crystal & case & functional & remark & Arrhenius E$_{a}$ of the reaction from the adsorbed state at 250 °C [eV] & log10[k(250 °C)/s⁻¹] for the adsorbed precursor state reacting & log10 of the backward rate constant (s⁻¹) at 250 °C & log10 of the reaction probability at 250 °C \\
\hline
a-SiO$_{2}$ with an OH site density of 4.1 sites/nm² & reaction Mo(CO)6 → Mo(CO)5* + CO at a full inhibitor layer of (dimethylamino)trimethylsilane (bound by SiMe3(NMe2) + H* → SiC3H9* + C2H7N; 2.8 per nm²), supercell area 1.45 nm², p$_{gas}$ = 10 Pa & transition-state theory on optB88-vdW//r2SCAN+rVV10 & not checked against measurements; one patch of a glass that a learned potential made; the slab has a lower form; with estimated vibrations & 2.08 & -8.0 & 7.0 & -18.5 \\